DFT results

An In atom (bonded to 5 O; 3.80 Å from the defect) at an O vacancy holding one H (charge -1; as H on metal; the missing O was bonded to 1 In, 1 Ga and 2 Zn; nearest metals Ga at 1.9 Å, In at 2.2 Å, Zn at 2.2 Å, Zn at 2.7 Å and Zn at 3.6 Å) in InGaZnO4 quenched into the amorphous state at 270 K ps⁻¹ was studied in HSE06 on r2SCAN geometries (remark: such values missed their lab check, which had only other elements; a learned potential made the glass; it may ionize in a larger cell; metals trap two of the electrons, and in HSE06 such forms are almost never as stable as charge +1), where its ¹¹⁵In NMR quadrupolar coupling parameter C_Q equals 176 MHz.

Within LAK on r2SCAN geometries, an In atom (bonded to 6 O; 3.89 Å from the defect) at an O vacancy (charge +2; the missing O was bonded to 4 In; nearest metals In at 2.5 Å, In at 2.6 Å, In at 2.6 Å, In at 2.8 Å and In at 3.3 Å) in am-In2O3 (remark: such values missed their lab check, which had only other elements; a learned potential made the glass; the sign means little, as η is near 1) is found to have a ¹¹⁵In NMR quadrupolar coupling parameter C_Q of 57 MHz.

Within r2SCAN with semicore states, an In atom (bonded to 5 O at 2.06 to 2.30 Å) in amorphous 3:1:2 indium-gallium-zinc oxide (non-defective cell, melt-quench realization 3) (remark: such values missed their lab check, which had only other elements; a learned potential made the glass) is found to have a ¹¹⁵In NMR quadrupolar coupling parameter C_Q of 183 MHz.

An In atom (bonded to 5 O at 2.07 to 2.38 Å) in a-InZnO (In:Zn = 5:1) (non-defective cell, melt-quench realization 1) was studied in HSE06 on r2SCAN geometries (remark: such values missed their lab check, which had only other elements; a learned potential made the glass), where its ¹¹⁵In NMR quadrupolar coupling parameter C_Q equals -245 MHz.

Within r²SCAN, an In atom (bonded to 6 O at 2.09 to 2.36 Å) in amorphous In-Ga-Zn oxide (In:Ga:Zn = 2:1:1) (defect-free, quenched sample 7) (remark: such values missed their lab check, which had only other elements; a learned potential made the glass) is found to have a ¹¹⁵In NMR quadrupolar coupling parameter C_Q of 131 MHz and an EFG asymmetry parameter η of 0.24.

Within r²SCAN, an In atom (bonded to 6 O; 3.70 Å from the defect) at interstitial H (charge -1; as a hydroxyl; nearest metals Ga at 2.4 Å, Zn at 2.4 Å, Ga at 2.6 Å, In at 2.8 Å and Zn at 2.9 Å) in amorphous In-Ga-Zn oxide (In:Ga:Zn = 2:2:1) (remark: such values missed their lab check, which had only other elements; a learned potential made the glass; it may ionize in a larger cell; metals trap two of the electrons, and in HSE06 such forms are almost never as stable as charge +1; the sign means little, as η is near 1) is found to have a ¹¹⁵In NMR quadrupolar coupling parameter C_Q of -277 MHz and an EFG asymmetry parameter η of 0.97.

Within LAK on r2SCAN geometries, an In atom (bonded to 5 O; to 6 O without the defect; 2.33 Å from the defect) at an O vacancy (charge +2; the missing O was bonded to 3 In; nearest metals In at 2.1 Å, In at 2.2 Å, In at 2.3 Å, In at 3.2 Å and In at 3.3 Å) in amorphous 3:1:1 indium-gallium-zinc oxide (remark: such values missed their lab check, which had only other elements; a learned potential made the glass) is found to have a ¹¹⁵In NMR quadrupolar coupling parameter C_Q of -239 MHz.

An In atom (bonded to 5 O; to 6 O without the defect; 2.51 Å from the defect) at an O vacancy (charge +2; the missing O was bonded to 2 In and 2 Ga; nearest metals In at 2.2 Å, Ga at 2.4 Å, In at 2.5 Å, Ga at 2.6 Å and Ga at 3.4 Å) in a-InGaO (In:Ga = 3:1) was studied in r²SCAN (remark: such values missed their lab check, which had only other elements; a learned potential made the glass; includes a lasting rearrangement of the glass), where its ¹¹⁵In NMR quadrupolar coupling parameter C_Q equals 302 MHz and its EFG asymmetry parameter η equals 0.78.

An In atom (bonded to 6 O and 1 H; to 6 O without the defect; 2.00 Å from the defect) at interstitial H (charge -1; as H on metal; nearest metals In at 1.7 Å, In at 2.0 Å, Ga at 2.6 Å, Ga at 2.7 Å and Ga at 3.5 Å) in amorphous In-Ga-Zn oxide (In:Ga:Zn = 3:2:1) was studied in LAK on r2SCAN geometries (remark: such values missed their lab check, which had only other elements; a learned potential made the glass; usually not the lowest form at this charge), where its ¹¹⁵In NMR quadrupolar coupling parameter C_Q equals 163 MHz.

An In atom (bonded to 6 O at 2.08 to 2.27 Å) in a-InGaO (In:Ga = 2:1) (non-defective cell, melt-quench realization 2) was studied in r²SCAN (remark: such values missed their lab check, which had only other elements; a learned potential made the glass), where its ¹¹⁵In NMR quadrupolar coupling parameter C_Q equals -192 MHz and its EFG asymmetry parameter η equals 0.28.

Within r²SCAN, an In atom (bonded to 5 O; to 6 O without the defect; 2.61 Å from the defect) at an O vacancy holding one H (charge -1; as H on metal; the missing O was bonded to 4 In; nearest metals In at 2.1 Å, In at 2.3 Å, In at 2.3 Å, In at 2.6 Å and Ga at 3.1 Å) in amorphous In-Ga oxide (In:Ga = 1:1) (remark: such values missed their lab check, which had only other elements; a learned potential made the glass; it may ionize in a larger cell; metals trap two of the electrons, and in HSE06 such forms are almost never as stable as charge +1) is found to have a ¹¹⁵In NMR quadrupolar coupling parameter C_Q of -334 MHz and an EFG asymmetry parameter η of 0.66.

An In atom (with a share of the trapped electrons; neighbours O at 2.14, 2.23 and 2.27 Å; nearest metal In at 2.88 Å; 3.55 Å from the defect) at interstitial H (charge -1; as a hydroxyl; nearest metals Zn at 2.2 Å, In at 2.4 Å, In at 2.6 Å, Ga at 2.7 Å and Zn at 3.2 Å) in amorphous 4:1:1 indium-gallium-zinc oxide was studied in LAK on r2SCAN geometries (remark: such values missed their lab check, which had only other elements; a learned potential made the glass; the structure isn't a minimum in HSE06; metals trap two of the electrons, and in HSE06 such forms are almost never as stable as charge +1; includes a lasting rearrangement of the glass), where its ¹¹⁵In NMR quadrupolar coupling parameter C_Q equals -273 MHz and its EFG asymmetry parameter η equals 0.49.

Within HSE06 on r2SCAN geometries, an In atom (bonded to 6 O; 3.37 Å from the defect) at interstitial H (charge -1; as H on metal; nearest metals Ga at 1.6 Å, Zn at 2.0 Å, In at 2.7 Å, Zn at 3.0 Å and Zn at 3.3 Å) in amorphous 4:2:3 indium-gallium-zinc oxide (remark: such values missed their lab check, which had only other elements; a learned potential made the glass; usually not the lowest form at this charge) is found to have a ¹¹⁵In NMR quadrupolar coupling parameter C_Q of -150 MHz.

An In atom (bonded to 4 O; to 5 O without the defect; 1.93 Å from the defect) at an O vacancy (charge 0; the missing O was bonded to 3 In and 1 Zn; nearest metals In at 1.7 Å, In at 1.9 Å, Zn at 2.2 Å, In at 2.7 Å and In at 3.5 Å) in amorphous 5:1:3 indium-gallium-zinc oxide was studied in LAK on r2SCAN geometries (remark: such values missed their lab check, which had only other elements; a learned potential made the glass), where its ¹¹⁵In NMR quadrupolar coupling parameter C_Q equals 219 MHz.

Within r²SCAN, an In atom (bonded to 5 O; to 6 O without the defect; 2.20 Å from the defect) at an O vacancy (charge 0; the missing O was bonded to 2 In and 1 Zn; nearest metals In at 1.7 Å, Zn at 2.0 Å, In at 2.2 Å, In at 3.1 Å and Zn at 3.8 Å) in amorphous In-Zn oxide (In:Zn = 1:1) (remark: such values missed their lab check, which had only other elements; a learned potential made the glass) is found to have a ¹¹⁵In NMR quadrupolar coupling parameter C_Q of 257 MHz and an EFG asymmetry parameter η of 0.07.